wurtzite GaN (space group P63mc), Mg on Ga's site next to Sn on Ga's site / HSE06 (remark: shallow levels aren't counted) / lowest-energy charge state throughout the bandgap 0 e
Si, As(Si) / HSE06 (remark: shallow levels aren't counted) / lowest-energy charge state throughout the bandgap 1 e
GaAs, S(As) / HSE06 (remark: shallow levels aren't counted) / lowest-energy charge state throughout the bandgap 1 e
bixbyite In2O3 (space group Ia-3), F on O's site next to interstitial H / HSE06 (remark: shallow levels aren't counted) / lowest-energy charge state throughout the bandgap 2 e